Computed values

compound & system & theory & remark & E$_B$(Ru 3d5/2) − E$_B$(substrate Ru 3d5/2) [eV] \\
\hline
clean RuAl(110) slab & surface Ru atom (bonded to 6 Al and 4 Ru, and to Mg of the adsorbate; level with the adsorbate-free surface's top heavy atom; one of 2 alike) beside reacted MgCp2 (split into C5H5Mg (on Al and Ru) and C5H5 (on Ru)), adsorbed at an areal density of 1.00/nm² & RPBE ΔSCF on r2SCAN+rVV10 geometries & its lab check passed, but had no case like this; other products may be lower & -0.15 \\